First-principles data

| compound | space group | system | functional | remark | result |
|---|---|---|---|---|---|
| hafnium zirconium oxide HfZrO4 | No. 7 | La dopant on a Hf site next to a C dopant on an O site, polar orthorhombic phase, Hf and Zr in alternate (001) planes, charge 0, spin 1/2, on the O site with 2 Hf and 2 Zr at a mean 2.19 Å, about C1 symmetry, nucleus: Zr with 7 O at 2.00 to 2.58 Å and 1 C at 2.15 Å, 2.15 Å from the atom with the most spin | PBEsol on HSE06 geometries | this charge is never the stable one | Voronoi spin population of the atom 0.007 electrons |
| reaction of Al(C2H5)3 with CH3SH to form Al(C2H5)2(CH3S) and C2H6 in the gas phase | - | - | PBE0-D3(BJ)//ωB97X-D3(BJ) | the same calculation in ωB97M-V missed its lab check on activation energies | singlet TS enthalpy relative to isolated reactants (T = 298 K) -13.4 kJ/mol |
| single Zn atom on free-standing ML 1T-HfS2 with a top-bottom S vacancy pair at the shortest possible separation | - | most stable binding configuration | r2SCAN+rVV10 | the spin state depends on the k-mesh | Hirshfeld magnetic moment of Zn 0.13 Bohr magnetons; total spin moment of the cell 0.0 Bohr magnetons |
| sp²-bonded a-BN | - | reaction B-N + HBr → B-Br + H-N of one molecule with one B-N bond, for one 1.44 Å B–N linkage taken as typical, its attacked B starting with 3 bonds to N and its outgoing N with 3 to B at 110° and 119° to the linkage, once the molecule has reacted | r2SCAN+rVV10 | the glass is a bond-switching model | interatomic distance from the attacked B center to the leaving-group N 2.61 angstrom; B(attacked)–Br(molecule) distance 1.98 angstrom; internuclear distance r from the transferred H to the Br of the attacking molecule 2.74 angstrom; distance d(N–H) between the leaving and transferred atoms 1.02 angstrom |
| wurtzite AlN | P63mc | Ti on Al's site next to interstitial H, charge +1, spin 1/2, about Cs symmetry, nucleus: H with 1 N at 1.03 Å, part of the defect, 3.16 Å from the atom with the most spin | r2SCAN on HSE06 geometries | this charge is never the stable one | A_iso(¹H) -7.19 MHz; ¹H anisotropic hyperfine constant b (A∥ = a + 2b) 2.41 MHz; Voronoi spin population of the atom 0.008 electrons |
| hydroxylated wurtzite ZnO(0001), with 5.6 bridging OH per nm² | - | surface Zn atom (bonded to 3 O, and to O of the adsorbate; 1.1 Å below the adsorbate-free surface's top heavy atom; one of 2 alike) beside the adsorbed product of the step OH* + AcOH → OAc* + H2O, coverage 0.92 per nm² | r2SCAN+rVV10 | the slab has an unscreened polarization field; the product may have lower forms | shortest Zn–O bond length 2.00 angstrom; longest Zn–O bond length 2.04 angstrom; zinc–oxygen bond distance to the adsorbate 2.05 angstrom |
| reaction Ru(C2H5)Cp(CO)2* → Ru(C2H5)Cp(CO)* + CO* on Ru(10-15) precovered with 8.9 CO per nm² | - | lateral cell area: 1.69 nm² | rev-vdW-DF2 | this method missed its lab check on clean surfaces' barriers; it binds differently on the clean surface | E_TS(covered) − E_TS(clean), both relative to the gas phase 1.65 eV |
| niobium phosphide NbP | No. 109 | NbAs prototype, [001] tensile loading, all other stresses zero | r2SCAN | - | lowest phonon frequency at 27.5% tensile strain (small-supercell wavevectors, translational modes excluded, negative if imaginary) 1.66 THz |
| an O vacancy with added H near the interface of amorphous Al2O3 on amorphous SiO2 | - | 1.2 Å into the amorphous Al2O3 from interface 2 | HISS | one site in one model; a lower structure may be missing; not checked against measurements | ΔE_pass relative to H2 molecules, E_F at mid-gap of a-Al2O3 (negative = exothermic) -0.24 eV |
| bixbyite In2O3 | - | Mo dopant on an In site next to an Al dopant on an In site, charge state +3, on the In site with 6 O neighbors at 2.18 Å and the In site with 6 O neighbors at 2.13–2.23 Å | r2SCAN | - | Bader atomic charge at a single O site (distance to defect centre: 3.9 Å) -1.26 e; Bader atomic charge at a single In site (distance to defect centre: 4.0 Å) 1.93 e; Bader atomic charge at a single In site (distance to defect centre: 4.4 Å) 1.93 e; Bader atomic charge at a single In site (distance to defect centre: 4.6 Å) 1.93 e |
| bare rutile SnO2(110) | - | ordered monolayer of the carboxylic acid C7H6O2 (R-COOH → RCOO* + H*, R = phenyl, H* on a surface anion) | rev-vdW-DF2 | not checked against measurements; sensitive to the slab's thickness; a small difference, which magnifies errors | reaction energy per additional molecule as coverage goes from 2.33 to 3.11 nm⁻² (negative if favourable) -2.2 eV; reaction energy per additional molecule as coverage goes from 3.11 to 4.66 nm⁻² (negative if favourable) -1.7 eV |
| N diffusion along the coincidence interface of Ru(0001) with O-terminated α-quartz SiO2(0001) | - | near-coincidence 13:4 cell, rotated through 13.9°, SiO2 layer under -0.9% and -0.9% in-plane strain | RPBE | the same calculation in r2SCAN missed its lab check; an idealized interface | energy of substitutional N above the most favourable N configuration there 1.10 eV |
| second intermediate of Si-Ge bond cleavage by F⁻ in water, computed on the SiH2(GeH3)-GeH3 cluster model of SiGe | - | 4 further explicit waters, etchant at 1 mol/L, associative path; at this point: with the bond broken and a new group on the center | ωB97M-V/SMD//B3LYP-D4 | - | Wiberg index of the scissile Si–Ge bond to the leaving group 0.07; central Si atomic charge (IAO) 0.87 e; intrinsic atomic orbital (IAO) charge of the departing germanium -0.33 e; WBI of the newly formed Si–F bond 0.53 |
| gas-phase ligand exchange Cu(P(CH3)3)(acac) + AlCl3 → Cu(P(CH3)3)Cl + Al(acac)Cl2 | - | acac: acetylacetonate | transition-state theory with Eckart tunneling on r2SCAN-D4//ωB97X-D3(BJ) | not checked against measurements; in ωB97M-V at 300 °C it's limited by collisions, so only an upper bound; a lower saddle may exist; overstated, as the saddle lies below the reactants | log10(k_∞/cm³ molecule⁻¹ s⁻¹) at 100 °C -9.6; log10(k_∞/cm³ molecule⁻¹ s⁻¹) at 200 °C -9.6; log10(k_∞/cm³ molecule⁻¹ s⁻¹) at 300 °C -9.5; log10(k_∞/cm³ molecule⁻¹ s⁻¹) at 400 °C -9.5 |
| indium aluminum phosphide InAl3P4 | No. 215 | K dopant on an In site, alloy with an ordered atomic arrangement | DD-RSH-CAM | - | (3+/+) transition level above the valence band 0.31 eV; (3+/+) transition level below the conduction band 2.24 eV; (+/0) donor level above the valence band 0.68 eV; donor ionization energy (+/0) 1.87 eV; acceptor ionization energy (0/-) 1.10 eV; (0/-) acceptor level below the conduction band 1.44 eV |
| ferroelectric Pca2_1 Hf0.5Zr0.5O2(001) film sandwiched between Mo(110) electrodes under short-circuit conditions | - | 8 cation planes thick, ordered alloy, bcc Mo strained to fit the film, single domain, polarization counted from cubic fluorite, with Ge in place of all the outermost cations at its top interface | RPBE on r2SCAN+rVV10 geometries | not checked against measurements; an interface reacted | interface-averaged electron Schottky barrier in the up-polarized state minus that in the down-polarized state -0.74 eV; energy difference between polarization states (up minus down) -0.18 J/m² |